Simulation summary

At the evGW0@r2SCAN level, ZnBa₂O₃ (Immm, #71) (uniaxial strain ∥ [100]: -1%) shows a theoretical bandgap energy of 2.2 eV. According to DFT-HSE06, Sn₃Pu (Pm-3m, #221) (remark: not the ground state) has a DOS within ~0.2 eV of EF of 0.753 states/eV per atom, a spin polarization near EF of 41.32 %, a polycrystalline shear modulus in the Voigt-Reuss-Hill approximation of 31.28 GPa, a Young's modulus (Voigt–Reuss–Hill average) of 80.86 GPa, an elastic modulus C11 of 90.66 GPa and an elastic modulus C12 of 51.99 GPa. According to r2SCAN+D3(BJ), C₈H₆S₂ (P2₁/c, #14) (remark: doubtful) has a direction-averaged hole mass mh (harmonic mean) of 4.064 m₀. According to GFN1-xTB (tight binding), Ge₂Si₁₁C (Imm2, #44) (+2.4% biaxial strain parallel to (100)) (remark: doubtful: the gap is so narrow that the bands may be crossed or inverted) has a theoretical bandgap energy of 0.1 eV. According to DFT-PBEsol, InPt₂Ti₂Sb (I-42d, #122) (-1.2% biaxial strain parallel to (001)) has a V/N of 19 Å³/atom. At the DFT-r2SCAN level, Cd2NiC10N4O8H14Cl4 (P-1) shows a polycrystalline shear modulus in the Voigt-Reuss-Hill approximation of 8.49 GPa, a Young's modulus (Voigt–Reuss–Hill average) of 22.38 GPa, a largest single-site spin moment (m_max) of 1.684 μ_B, a Hill-averaged Poisson ratio of 0.318, an isotropic aggregate VP of 3.680 km s⁻¹ and a transverse sound velocity vt of the polycrystalline aggregate of 1.902 km s⁻¹. According to r2SCAN+D3(BJ)-ATM+SOC, C₄H₁₂Br₆O₄Ta₂ (P-1, #2) (under 1.5 GPa) (remark: doubtful) has a direction-averaged hole mass mh (harmonic mean) of 3.766 m₀. At the DFT-PBEsol level, ZnCd₂MgTe₄ (R3m, #160) shows an E_form of -0.5 eV/atom. At the MACE-MPA-0 (machine-learned potential) level, NbTi₄N₅ (I4/mmm, #139) shows an E_form of -1.6 eV/atom. According to DFT-HSE06, Ca₃BaO₄ (Cmmm, #65) has a V/N of 16 Å³/atom. At the DFT-HSE06 level, FeCuBa₂O₃S (P4/nmm, #129) (-2.4% biaxial strain parallel to (100)) shows a largest single-site spin moment (m_max) of 4.136 μ_B. According to MACE-MPA-0 (machine-learned potential), NbYN₂ (P3m1, #156) (P3m1 atomic arrangement with 12% mixed pairs) has a transverse sound velocity vt of the polycrystalline aggregate of 4.260 km s⁻¹ and an elastic-constant Debye temperature TD of 607.5 K. According to BEEF-vdW, BaSb₇O₉ (P4/mmm, #123) has a DOS within ~0.4 eV of EF of 0.151 states/eV per atom. At the PET-OMat-S (machine-learned potential) level, Sn₂CuPd₉ (P4/mmm, #123) (uniaxial strain ∥ [110]: +2%) shows a V/N of 16 Å³/atom. According to DFT-r2SCAN, MoTi₃Si₄ (Pm, #6) (-3% biaxial strain parallel to (001)) has a lattice parameter a of 4.807 Å, a lattice parameter b of 3.542 Å, a c-axis lattice parameter of 6.619 Å, a ρ of 5.184 g/cc, an average nearest-neighbour interatomic distance of 2.415 Å and a shortest Ti–neighbor distance in the first coordination shell of 2.475 Å. At the DFT-HSE06 level, IrSbP (P2₁/c, #14) (+0.8% biaxial strain parallel to (001)) shows a maximum first-shell Ir–neighbour separation r_max of 2.825 Å and an εzz (z normal to the (001) plane) of -0.402 %.